Calculations on Sc₄NO₃ (Pm3̄m, No. 221) with optB86b-vdW yield a density of states within about 0.2 eV of the Fermi level of 0.326 states/eV per atom. Calculations on SnMnIn (P4/nmm, No. 129) with PBEsol+SOC yield a density of states within about 0.2 eV of the Fermi level of 0.637 states/eV per atom, a largest spin moment on one atom of 3.334 μB and a largest orbital moment on one atom, in size of 0.036 μB. With LDA, we obtain for Os₂O₅ (C2/m, No. 12) a density of states within about 0.2 eV of the Fermi level of 0.353 states/eV per atom. With PBEsol, we obtain for Mn2IrB2 (Cmmm) a density of states within about 0.2 eV of the Fermi level of 0.732 states/eV per atom, a spin polarisation near the Fermi level of 11.69 %, a shear modulus (Hill average) of 159.2 GPa, a Young's modulus (Hill average) of 401.2 GPa, a largest spin moment on one atom of 1.690 μB and a Poisson's ratio (Hill average) of 0.260.